DFT results

IrB (space group Cmcm) (+3% equibiaxial strain in (010)) was studied in r2SCAN, where its longest distance from B to its first shell of neighbours equals 2.397 Å and its strain normal to the (010) plane equals -2.326 %.